Sn2SiGeO8 (I-4m2)
functional: B3PW91
calculated smallest direct gap: 3.831 eV

ScAl4As5 (I-4), on the lattice of GaAl4As5
functional: AM05
calculated smallest direct gap: 1.807 eV

Hf2ZrS2Se4 (C2/m, No. 12), (001) biaxial strain, ε = -3%
functional: TASK
calculated smallest direct gap: 1.192 eV

Cu2CaGeTe4 (I-42m, No. 121), (100) biaxial strain, ε = -2.4%
functional: HSE03
calculated smallest direct gap: 1.520 eV
energy relative to the unstrained cell: 4.007 meV/atom
mean in-plane stress, positive in tension: -0.874 GPa